Computed values

With hybrid DFT (HSE06), we obtain for the point defect As(Zr) in m-ZrO2 an As–O nearest-neighbour bond length for charge +1 of 1.75 angstrom, a distance of the As atom from the lattice site, charge +1 of 0.24 angstrom, an As–O nearest-neighbour bond length for charge -1 of 1.82 angstrom and a distance of the As atom from the lattice site, charge -1 of 0.42 angstrom.

Calculations on the point defect As(Hf) in orthorhombic ordered Hf0.5Zr0.5O2 (Cmmm, orthorhombic) with DFT (r2SCAN) yield an As–O nearest-neighbour bond length for charge +1 of 1.89 angstrom, a distance of the As atom from the lattice site, charge +1 of 0.00 angstrom, an As–O nearest-neighbour bond length for charge -1 of 1.93 angstrom and a distance of the As atom from the lattice site, charge -1 of 0.27 angstrom.

Calculations on the point defect As(Al) in alpha-Al2O3 with DD-RSH-CAM yield an As–O nearest-neighbour bond length for charge +2 of 1.78 angstrom, a distance of the As atom from the lattice site, charge +2 of 0.07 angstrom, an As–O nearest-neighbour bond length for charge 0 of 2.01 angstrom, a distance of the As atom from the lattice site, charge 0 of 0.10 angstrom, an As–O nearest-neighbour bond length for charge -1 of 1.96 angstrom and a distance of the As atom from the lattice site, charge -1 of 0.63 angstrom.